A neutral palladium-site vacancy (V_Pd) in SrPd2Pt3 (P6/mmm) (palladium chemical potential at its upper limit) was studied in r2SCAN, where its ΔEf equals 1.00 eV.

Within r2SCAN, a neutral Fe vacancy in Fe4AlSi3 (P4/mmm) (Fe-rich) is found to have a ΔEf of 1.28 eV.

Within r2SCAN+rVV10, a neutral silver-site vacancy (V_Ag) in AgMgInSe3 (Cm) (silver chemical potential at its upper limit) is found to have a ΔEf of 0.70 eV.

A neutral tellurium-site vacancy (V_Te) in KAgMgTe2 (I-4m2) (tellurium chemical potential at its upper limit) was studied in r2SCAN+rVV10, where its ΔEf equals 2.38 eV.

A neutral oxygen-site vacancy (V_O) in cubic barium zirconate (oxygen chemical potential at its upper limit) was studied in HSE06, where its ΔEf equals 6.70 eV.

A neutral tungsten-site vacancy (V_W) in W8Se11S14 (P-3) (tungsten chemical potential at its upper limit) was studied in r2SCAN+rVV10, where its ΔEf equals 6.50 eV.

A neutral N vacancy in Sc2Zr3N6 (C2/m) (N-rich) was studied in r2SCAN, where its ΔEf equals 2.87 eV.

A neutral oxygen-site vacancy (V_O) in Be2TiO4 (R-3) (oxygen chemical potential at its upper limit) was studied in r2SCAN, where its ΔEf equals 6.94 eV.

Within r2SCAN, a neutral gallium-site vacancy (V_Ga) in Sc7HfAg4Ga4 (P-43m) (gallium chemical potential at its upper limit) is found to have a ΔEf of 2.75 eV.

Within r2SCAN, a neutral nickel-site vacancy (V_Ni) in Lu15Co19Ni14 (R3m) (nickel chemical potential at its upper limit) is found to have a ΔEf of 0.09 eV.

Within r2SCAN+rVV10, a neutral tellurium-site vacancy (V_Te) in La5Ge2Te2 (Cmce) (tellurium chemical potential at its upper limit) is found to have a ΔEf of 4.67 eV.

Within r2SCAN+rVV10, a neutral selenium-site vacancy (V_Se) in Ba3Ge2Se2 (Amm2) (selenium chemical potential at its upper limit) is found to have a ΔEf of 4.13 eV.

A neutral tellurium-site vacancy (V_Te) in Sr9Bi2Te6 (P21/c) (tellurium chemical potential at its upper limit) was studied in r2SCAN+rVV10, where its ΔEf equals 4.51 eV.

A neutral Te vacancy in Sr3GaTe4 (R-3m) (Te-rich) was studied in r2SCAN, where its ΔEf equals 2.82 eV.